Zn₂(BO₃)(OH)·H₂O (P1); r²SCAN+rVV10; electrons per atom (filled shells, O 2p): 5.2; band centre from the valence band top (filled shells, O 2p): -3.26 eV
PaCo₂Ir (P4/mmm); DFT-r2SCAN; electrons per atom (filled shells, Pa 6d): 3.5; band centre from the Fermi level (filled shells, Pa 6d): -3.52 eV; electrons per atom (filled shells, Pa 5f): 1.8; band centre from the Fermi level (filled shells, Pa 5f): -1.89 eV; electrons per atom (filled shells, Co 3d): 7.8; band centre from the Fermi level (filled shells, Co 3d): -1.82 eV
V₃Se₄ (C2/m); DFT-r2SCAN; electrons per atom (filled shells, V 3d): 3.8; band centre from the Fermi level (filled shells, V 3d): -1.97 eV; electrons per atom (filled shells, Se 4p): 4.6; band centre from the Fermi level (filled shells, Se 4p): -3.67 eV
ZrH₂Cl₆ (C2/c); r²SCAN+rVV10; electrons per atom (filled shells, Zr 4d): 2.4; electrons per atom (filled shells, H 1s): 0.4; band centre from the valence band top (filled shells, H 1s): -4.54 eV; electrons per atom (filled shells, Cl 3p): 5.3; band centre from the valence band top (filled shells, Cl 3p): -1.52 eV
Cu₅Sn (F4̄3m); DFT-r2SCAN; electrons per atom (filled shells, Cu 3d): 9.8; band centre from the Fermi level (filled shells, Cu 3d): -2.95 eV; electrons per atom (filled shells, Sn 5s): 1.6; band centre from the Fermi level (filled shells, Sn 5s): -7.58 eV; electrons per atom (filled shells, Sn 5p): 3.2; band centre from the Fermi level (filled shells, Sn 5p): -3.93 eV
Ba2RhTaO6 (P63/mmc); DFT-r2SCAN; electrons per atom (filled shells, O 2p): 5.0; band centre from the valence band top (filled shells, O 2p): -3.82 eV
Sr₂AgGa (P2₁/m); DFT-r2SCAN; electrons per atom (filled shells, Ag 4d): 9.9; band centre from the Fermi level (filled shells, Ag 4d): -5.05 eV; electrons per atom (filled shells, Ga 4s): 1.6; band centre from the Fermi level (filled shells, Ga 4s): -5.86 eV; electrons per atom (filled shells, Ga 4p): 3.3; band centre from the Fermi level (filled shells, Ga 4p): -1.18 eV
HgCdF₅ (C2/c); DFT-r2SCAN; electrons per atom (filled shells, Hg 5d): 9.5; band centre from the valence band top (filled shells, Hg 5d): -4.86 eV; electrons per atom (filled shells, Cd 4d): 9.9; band centre from the valence band top (filled shells, Cd 4d): -5.62 eV; electrons per atom (filled shells, F 2p): 5.7; band centre from the valence band top (filled shells, F 2p): -2.47 eV